DFT results

| Compound | Symmetry | Theory | Result |
|---|---|---|---|
| intermetallic GdPd<sub>3</sub> | Pm-3m | DFT-r2SCAN | unscreened Drude plasma energy 4.53 eV; lowest plasmon energy 1.01 eV; width of the transparent window on the high-energy side of the plasmon 0.15 eV; solar absorptivity of the opaque material 52 %; VLT (10 nm film) 24 %; ⟨ε<sub>2</sub>^inter⟩ (800–2500 nm) 3.5 |
| intermetallic NbV<sub>8</sub>Mo<sub>3</sub> | P3m1 | DFT-r2SCAN | unscreened Drude plasma energy 3.21 eV; smallest eigenvalue of the unscreened plasma frequency tensor 2.58 eV; lowest plasmon energy 10.26 eV; solar absorptivity of the opaque material 38 %; VLT (10 nm film) 11 %; width of the energy range where the principal components of Re ε differ in sign 0.00 eV |
| Y6Sb2PTe3 | C2/m | r2SCAN+rVV10 | unscreened Drude plasma energy 2.61 eV; smallest eigenvalue of the unscreened plasma frequency tensor 2.23 eV; lowest plasmon energy 1.42 eV; width of the transparent window on the high-energy side of the plasmon 0.00 eV; solar absorptivity of the opaque material 61 %; VLT (10 nm film) 53 % |
| intermetallic SrZn<sub>3</sub>In<sub>9</sub> | C2/m | DFT-r2SCAN | unscreened Drude plasma energy 5.71 eV; smallest eigenvalue of the unscreened plasma frequency tensor 5.50 eV; lowest plasmon energy 11.06 eV; plasmonic figure of merit −ε′/ε″ at 633 nm 1.4; solar absorptivity of the opaque material 17 %; VLT (10 nm film) 13 % |